1. LiKMoO4 (space group I-4): DD-r²SCANH theoretical minimum direct band gap 8.801 eV
2. rhombohedral cadmium hafnate (CdHfO₃) (space group #148), (101̄0) in-plane biaxial strain of +0.8%: r²SCAN+SOC theoretical minimum direct band gap 3.594 eV